Computed values

At the SOGGA level, a (11-20)-oriented surface of Ga1 Ru2 Sc4 Zn1 (No. 166) (film thickness 11.4 Å) shows a density of states within about 0.2 eV of the Fermi level of 0.761 states/eV per atom.